DFT-PBEsol predicts that LaYO2 in Pnma has an average volume per atom of 21.3 A^3/atom.

DFT (r2SCAN) gives La15RuO16Se4S8 in Pmm2, no. 25 an average volume per atom of 20.4 A^3/atom.